{"formula": "thermal ALD of CoSi2 on Si-terminated CoSi2(111) using CoCl2 and then SiH3CH3", "case": "doses: 10 Pa for 2 s then 100 Pa for 10 s, with 5 s purges", "xc": "a mean-field microkinetic model on rev-vdW-DF2 (worse than guessing on published processes)", "remark": "this model missed its lab check; growth from the precursor alone may be false; some by-products' volatility is assumed; saturation is unsure, as dense layers rebuild the surface; no growth of CoSi2; that may be false, as this functional puts deposition too far uphill; not yet steady; growth may be false, as a reactant would probably just condense", "net Co growth per cycle at 100 °C [atoms/nm²]": 0.00, "net Si growth per cycle at 100 °C [atoms/nm²]": 0.00}
{"formula": "thermal ALD of CoSi on Co/Si-terminated CoSi(100) from Co(Me-amd)2, then SiHCl3, then H2", "case": "doses: 10 Pa for 2 s then 100 Pa for 10 s then 100 Pa for 10 s, with 5 s purges, Me-amd: N,N'-dimethylacetamidinate", "xc": "a mean-field microkinetic model on RPBE//rev-vdW-DF2 (worse than guessing on published processes)", "remark": "this model missed its lab check; growth from the precursor alone may be false; the precursor already loosens a ligand as it lands; the model has no sink for the precursor's carbon, so any that stays limits growth; unlimited, CVD-like growth from an endless supply of gas, off the film's composition, with solid C favoured", "net Co growth per cycle at 400 °C [atoms/nm²]": 130, "net Si growth per cycle at 400 °C [atoms/nm²]": 43}